{"compound": "BaPdTe", "space_group": "I41md", "method": "DFT (r2SCAN)", "enthalpy of formation [eV atom⁻¹]": -1.35}
{"compound": "Hf2N6Ti3Zr", "space_group": "P-3m1, no. 164", "method": "DFT-PBEsol", "enthalpy of formation [eV atom⁻¹]": -1.88}
{"compound": "Ba2Ge4Pt2SbSn", "space_group": "Amm2, no. 38", "method": "optB86b-vdW", "remark": "doubtful: it includes the strain energy of another functional's geometry", "enthalpy of formation [eV atom⁻¹]": -0.70}
{"compound": "Al4TaTi", "space_group": "Amm2, no. 38", "method": "DFT-PBEsol", "enthalpy of formation [eV atom⁻¹]": -0.34}